Simulation summary

The reaction Ru(EtCp)(dmpd) → Ru(EtCp)* + dmpd* (Ru(EtCp)(dmpd) = (2,4-dimethylpentadienyl)(ethylcyclopentadienyl)ruthenium) on bare TiSi2 (C54) (001) (cell footprint 1.57 nm²) was studied in r2SCAN+rVV10 (remark: not checked against measurements; the slab has a lower form), where its reaction energy (from the separated reactants to the adsorbed products) equals -3.35 eV.
The reaction O-H* + MoCl5 → O-MoCl4* + HCl on GaN(0001) with every outermost Ga atom capped, 75% by OH and 25% by H2O (cell footprint 1.05 nm²) was studied in r2SCAN+rVV10 (remark: not checked against measurements; other bonds change too; the polar slab has an unscreened field; the slab has a lower form), where its reaction energy (from the separated reactants to the adsorbed products) equals -1.15 eV, its reaction energy (from the separated reactants to the separated products) equals -0.84 eV and its desorption energy of the gaseous product equals 0.31 eV.
The reaction Ru(tmm)(CO)3 → Ru(CO)3* + tmm* (Ru(tmm)(CO)3 = tricarbonyl(trimethylenemethane)ruthenium) on H/Ru(0001) (θ = 1 ML, fcc hollows) (cell footprint 1.01 nm²) was studied in rev-vdW-DF2//r2SCAN+rVV10 (remark: not checked against measurements), where its reaction energy (from the separated reactants to the adsorbed products) equals 0.62 eV.
The reaction O-H* + Si2H6 → O-SiH2(SiH3)* + H2 on amorphous HfO2 surface bearing 6.7 OH groups per nm² (cell footprint 1.19 nm²) was studied in optB88-vdW//r2SCAN+rVV10 (remark: not checked against measurements; one patch of a glass that a learned potential made), where its reaction energy (from the separated reactants to the adsorbed products) equals -0.73 eV, its reaction energy (from the separated reactants to the separated products) equals -0.61 eV and its desorption energy of the gaseous product equals 0.12 eV.